First-principles data

1. 4H-carborundum in P6₃mc, Bi atom occupying a C lattice site, 4H polytype, hexagonal (h) C site, charge +1: r2SCAN + T-matrix (remark: not checked against measurements; the defect's scattering is probably a little low; a charged defect's resonance can depend on the cell's size) lowest resonance frequency in phonon scattering from the phase shifts, including broad resonances 3.1 THz
2. baddeleyite (zirconium oxide), Cl atom occupying an O lattice site neighboring a Ga atom occupying a Zr lattice site, charge +1, spin 1/2, on the O site with 3 Zr at a mean 2.09 Å, about C1 symmetry: HSE06 (remark: this charge is never the stable one) summed spin population Σρ(Cl) 0.02 electrons, summed spin population Σρ(Ga) 0.00 electrons, summed spin population Σρ(O) 1.02 electrons, summed spin population Σρ(Zr) -0.04 electrons